crystal & symmetry & functional & volume [Å³ per atom] \\
\hline
PbGeO4 & #60 & r2SCAN & 11.5 \\